First-principles data

1. Ti3SnC (Pm-3m, cubic): GAM N(E) within ~0.2 eV of EF 1.151 states/eV per atom, VRH shear modulus G 34.23 GPa, VRH Young's modulus 95.47 GPa, C11 171.4 GPa, C12 140.1 GPa, C44 57.38 GPa
2. PdNi5 (Cmmm, orthorhombic): PBEsol N(E) within ~0.2 eV of EF 1.629 states/eV per atom, spin polarization near the Fermi level -79.85 %, maximum atom-resolved spin moment 0.702 μ_B
3. Al4NP2Bi (P-4m2, tetragonal): LDA N(E) within ~0.2 eV of EF 0.130 states/eV per atom, VRH shear modulus G 33.93 GPa, VRH Young's modulus 90.15 GPa, C11 131.1 GPa, C12 74.08 GPa, C13 71.10 GPa
4. NbIrCuPt (Pmmm): vdW-DF3-opt2 N(E) within ~0.2 eV of EF 0.926 states/eV per atom, average vF 3.159 10⁵ m/s
5. Y5N4 (R-3m, rhombohedral): r2SCAN+D3(BJ) N(E) within ~0.2 eV of EF 0.299 states/eV per atom
6. W5Mo3 (Im-3m, cubic), with the lattice vectors of Ta5Mo3: LDA N(E) within ~0.2 eV of EF 0.513 states/eV per atom
7. CaPd2AgZn2 (P-3m1): r2SCAN+rVV10 N(E) within ~0.2 eV of EF 0.374 states/eV per atom
8. V3Ni2 (I4/mmm), +2% uniaxial strain along [001], other dimensions held: LDA N(E) within ~0.2 eV of EF 0.932 states/eV per atom